First-principles data

The (11-20) surface of V2Ru (P-3m1) (10.3 Å film) was studied in r2SCAN+D3(BJ), where its density of states within about 0.2 eV of the Fermi level equals 0.999 states/eV per atom.

Within DFT (PBEsol), a Bi atom occupying an As lattice site (Bi_As) in trigonal BaZrAs2O8 (P-3) (1/6 substitution) is found to have a substitution energy of 3.5 eV.

The (010) surface plane of orthorhombic TiCoAl (Cmcm) (d_slab = 10.4 Å) was studied in HSE06 hybrid DFT, where its density of states within about 0.2 eV of the Fermi level equals 0.429 states/eV per atom.

Within LAK, the (10-10) surface plane of rhombohedral sodium azide (d_slab = 5.3 Å) is found to have a calculated smallest direct gap of 2.424 eV.

A sheet of triclinic ZrSe2Br2 (P-1) (1-layer slab) was studied in rVV10, where its electron affinity equals 4.5 eV.

Within r2SCAN meta-GGA, the (100) surface of CdSn2Te3 (I4/mmm) (4.4 Å film) is found to have a surface energy of 0.1 J/m2.

Sr2Ta2O7 (C2/m) was studied in SCAN, where its calculated band gap equals 5.0 eV. In the lab, Sr2Ta2O7 (Cmcm) shows a band gap of 4.6 eV (powder).

A sheet of tetragonal ordered BiOBr0.5I0.5 (P4mm) (1-layer slab) was studied in r2SCAN+D3(BJ), where its electron effective mass equals 0.23 m_e.

The (010) surface plane of monoclinic BiIn3S6 (P2_1/m) (d_slab = 3.9 Å) was studied in HSE06 hybrid DFT, where its electron affinity equals 3.9 eV.

Within HISS, the (001) surface plane of monoclinic MgY2F8 (C2/m) (d_slab = 12.9 Å) is found to have an ionization potential of 10.3 eV.

A neutral vacancy on the Ir sublattice (V_Ir) (next to 12 Ir) in tetragonal Ir3Pt (P4/mmm) (48-site supercell) was studied in r2SCAN meta-GGA, where its mean outward shift of the defect site's first shell of neighbours equals -0.054 Å and its largest shift of a host atom equals 0.070 Å.

The (110) surface plane of tetragonal Ti3Ru2Pt (P4/mmm) (d_slab = 4.4 Å) was studied in HSE06 hybrid DFT (remark: doubtful), where its density of states within about 0.2 eV of the Fermi level equals 0.510 states/eV per atom.

monoclinic Nb2VO6 (C2/m) was studied in SevenNet-l3i5 (machine-learned potential), where its elastic Debye temperature equals 451.2 K.

A neutral Pd vacancy (site 1 of 3) in CrPd3 (Fmmm) (32-atom cell) was studied in r2SCAN meta-GGA, where its density of states within about 0.4 eV of the Fermi level equals 1.062 states/eV per atom, its net spin moment of the cell equals 0.039 μB and its largest spin moment on one atom equals 3.563 μB.

Within DFT (PBEsol), the (11-20) surface plane of hexagonal Co2PdNi (P-6m2) (d_slab = 6.4 Å) is found to have a surface energy of 2.3 J/m2.

Within SCAN, rhombohedral LuScB2O6 (R-3) (remark: doubtful: it includes the strain energy of another functional's geometry) is found to have an energy of mixing from LuBO3 and ScBO3 in the R-3c structure of -2.036 meV/atom.

trigonal AlNbCN (P3m1) was studied in PET-MAD-S 1.6 (machine-learned potential), where its formation energy equals -0.6 eV/atom.

A (10-10) film of Fe3Ga (≈13-Å-thick layer) was studied in DFT (PBEsol), where its work function equals 4.8 eV.

Within r2SCAN meta-GGA, the (100) surface plane of tetragonal NbGeAs (P4/nmm) (d_slab = 8.9 Å) is found to have a surface energy of 1.6 J/m2.

Bi substituting for W in WPbO4 (P213) (1 in 4) was studied in WC, where its net spin moment of the cell equals 1 μB and its largest spin moment on one atom equals 0.238 μB.

Within PET-OMat-S (machine-learned potential), Ni8In (I4/mmm) is found to have a shear modulus (Hill average) of 70.42 GPa, a Young's modulus (Hill average) of 186.6 GPa, an elastic constant C11 of 290.2 GPa, an elastic constant C12 of 95.71 GPa, an elastic constant C13 of 148.1 GPa and an elastic constant C33 of 237.6 GPa.

Within r2SCAN+rVV10, monoclinic NbPt2SeS2Te3 (Cm) is found to have a volume of 25 Å³/atom.

The (11-20) surface plane of trigonal LiZrSe2 (P-3m1) (d_slab = 11.0 Å) was studied in DFT (PBEsol), where its surface energy equals 0.8 J/m2.

tetragonal TaAg3 (P4/mmm) was studied in r2SCAN meta-GGA, where its volume equals 18 Å³/atom.